Computed values

We ran r2SCAN on EuSnSbO6 in P312, No. 149 and found that its 1D u_rms(Eu) at 0 K is 0.033 Å, its 1D u_rms(Sn) at 0 K is 0.031 Å, its 1D u_rms(Sb) at 0 K is 0.030 Å and its 1D u_rms(O) at 0 K is 0.055 Å.

We ran r2SCAN + SOC on electrons in TlSe-type InGaTe2 in I4/mcm (remark: The undoped crystal's own electrons and holes change the coefficient by 10 μV/K or more up to 10²⁰ per cm³ at 300 K, up to 10²⁰ at 600 K and up to 10²⁰ at 900 K, and the second set's often at heavier doping and lower temperature too. Those values hang on the overlap, and on giving electrons and holes the same relaxation time. r2SCAN can close a real gap. HSE06 gives these bands a gap of 0.05 eV) and found that its maximum power factor per unit relaxation time (PF/τ) at 300 K is 8.6 ×10¹⁰ W/(m K² s), its maximum power factor per unit relaxation time (PF/τ) at 600 K is 25 ×10¹⁰ W/(m K² s) and its maximum power factor per unit relaxation time (PF/τ) at 900 K is 41 ×10¹⁰ W/(m K² s).

When SmMnSbO in P4/nmm, No. 129 is calculated with r2SCAN, the rms vibrational amplitude of oxygen in the c direction at 298 K is 0.099 Å and the rms vibrational amplitude of oxygen in a direction perpendicular to c at 298 K is 0.076 Å.

We ran r2SCAN on ordered Cd0.5Zn0.5Se0.5S0.5 in P3m1, No. 156 and found that its energy above the convex hull is 87 meV per atom, its cohesive energy is 2.79 eV/atom and its calculated density is 5.00 g cm⁻³.

We ran r2SCAN on Sr2(NO3)(OH)3 in P-62m, No. 189 and found that its rms vibrational amplitude of oxygen in the c direction at 298 K is 0.208 Å and its rms vibrational amplitude of oxygen in a direction perpendicular to c at 298 K is 0.120 Å.

We ran r2SCAN + SOC on holes in Lu3TaO7 in P-1, No. 2 and found that its Seebeck coefficient α for a doping density of 1e+18/cm³ at 900 K is 800 uV/K, its Seebeck coefficient α for a doping density of 1e+19/cm³ at 900 K is 602 uV/K, its Seebeck coefficient α for a doping density of 1e+20/cm³ at 900 K is 404 uV/K and its Seebeck coefficient α for a doping density of 1e+21/cm³ at 900 K is 207 uV/K.

When LaCuSb2 in P4/nmm is calculated with r2SCAN, the ρ_a(300 K) is 22 μΩ-cm and the resistivity parallel to c at 300 K is 300 μΩ-cm.

When Lu2Co(SO4)2(TeO3)2 in P-1 is calculated with HSE06, the optical permittivity ε_opt is 3.07, the refractive index (RI) is 1.75, the n_max − n_min is 0.115, the reflectivity below the band gap is 0.075 and the optical polarizability is 29.0 Å³ per formula unit.

When Sr2Cu(AsO4)2 in C2/m, No. 12 is calculated with r2SCAN, the vibrational free energy F_vib at T = 50 K is 67 meV per atom, the vibrational free energy F_vib at T = 100 K is 64 meV per atom, the vibrational free energy F_vib at T = 200 K is 52 meV per atom, the vibrational free energy F_vib at T = 298 K is 32 meV per atom, the vibrational free energy F_vib at T = 600 K is -64 meV per atom and the vibrational free energy F_vib at T = 1000 K is -246 meV per atom.

We ran r2SCAN on SmSnF7 in P21/c, No. 14 and found that its ω_LO,max is 647 1/cm.

When Ca5Al2Sb6 in Pbam is calculated with r2SCAN, the ⟨ε_static⟩ is 17.8, the mean energy ⟨ħω⟩ of the polar phonon modes is 25 meV and the ⟨ħω_ph⟩ is 18 meV.

When CsYbS2 in P63/mmc is calculated with r2SCAN+rVV10, the average phonon frequency ⟨ω⟩ is 149 1/cm, the Debye temperature θ_D from the average phonon frequency is 285 K, the widest phononic band gap is 66 1/cm, the zero-point energy (ZPE) is 27.6 meV per atom and the specific isochoric heat capacity c_v at T = 298 K is 0.256 J g⁻¹ K⁻¹.